crystal & system & method & remark & mean optical dielectric constant \\
\hline
La–Ce co-doped polar o-phase HfO$_{2}$ (Pca2_1) with La on 12.5% and Ce on 6.25% of cation sites, compensated by vacancies on 3.12% of O sites & zero pressure, one Hf$_{26}$La$_{4}$Ce$_{2}$O$_{62}$ SQS & PBEsol & not checked against measurements; the polar phase is strongly distorted & 5.26 \\
Al–Ga co-doped polar o-phase ZrO$_{2}$ (Pca2_1) with Al on 3.12% and Ga on 3.12% of cation sites, compensated by vacancies on 1.56% of O sites & zero pressure, one Zr$_{30}$AlGaO$_{63}$ SQS & r2SCAN+rVV10 & not checked against measurements & 4.96 \\
t-phase (P42/nmc) Hf$_{0.5}$Zr$_{0.5}$O$_{2}$ with an uncompensated O-vacancy concentration of 3.12% of O sites & film constrained in plane to the (001) net of the polar phase, biaxially strained by 0%, own lowest-energy orientation, alloy modeled by one Hf$_{16}$Zr$_{16}$O$_{62}$ SQS & r²SCAN & not checked against measurements & 5.29 \\
lanthanum and gadolinium co-doped monoclinic ZrO$_{2}$ (P21/c) on 3.12% and 3.12% of cation sites respectively, with 1.56% of O sites vacant for charge compensation & zero pressure, one Zr$_{30}$LaGdO$_{63}$ SQS & r2SCAN+rVV10 & not checked against measurements & 4.85 \\
tetragonal (P42/nmc) ZrO2 with Al on 12.5% of the cation sites and compensating vacancies on 3.12% of the O sites, with the dopants filling adjacent cation planes in turn, normal to the polar phase's a axis & Zr$_{28}$Al$_{4}$O$_{62}$ cell at its equilibrium lattice parameters & r2SCAN+rVV10 & not checked against measurements & 4.81 \\
t-Hf$_{0.5}$Zr$_{0.5}$O$_{2}$:Ca (P42/nmc) with 6.25% Ca on the cation sublattice and 3.12% charge-compensating V_O on the O sublattice & film constrained in plane to the (001) net of the polar phase, biaxially strained by 0%, own lowest-energy orientation, alloy modeled by one Hf$_{15}$Zr$_{15}$Ca$_{2}$O$_{62}$ SQS & r²SCAN & not checked against measurements; the tetragonal cell is distorted, and is tetragonal only on average & 4.75 \\
polar orthorhombic (Pca21) Hf0.5Zr0.5O2 with La on 12.5% of the cation sites, Ge on 6.25% of the cation sites and compensating vacancies on 3.12% of the O sites & stress-free, one quasi-random Hf13Zr13La4Ge2O62 cell & PBEsol & not checked against measurements & 5.16 \\
m-phase (P21/c) HfO$_{2}$ containing 12.5 at.% Y on a cation basis and compensating V_O on 3.12% of the O sites, with Y successively filling adjacent cation planes parallel to (001) of the polar phase & Hf$_{28}$Y$_{4}$O$_{62}$ cell at its equilibrium lattice parameters & r2SCAN+rVV10 & not checked against measurements & 4.47 \\
tetragonal (P42/nmc) ZrO2 & clamped to the polar phase's (001) plane at +1% biaxial strain, in its own lowest orientation & r²SCAN & not checked against measurements & 5.03 \\
cation-anion co-doped m-HfO$_{2}$ (P21/c), Gd on 6.25% of cation sites, F on 3.12% of anion sites & zero pressure, one Hf$_{30}$Gd$_{2}$O$_{62}$F$_{2}$ SQS & PBEsol & not checked against measurements & 4.85 \\
polar orthorhombic (Pca21) HfO$_{2}$ with Lu on 6.25% of the cation sites and compensating vacancies on 1.56% of the O sites & zero pressure, one Hf$_{30}$Lu$_{2}$O$_{63}$ SQS & PBEsol & not checked against measurements & 5.07 \\
tetragonal (P42/nmc) Hf0.5Zr0.5O2 with Y on 12.5% of the cation sites and compensating vacancies on 3.12% of the O sites & clamped to the polar phase's (001) plane at -2% biaxial strain, in its own lowest orientation, one quasi-random Hf14Zr14Y4O62 cell & LDA & not checked against measurements & 5.24 \\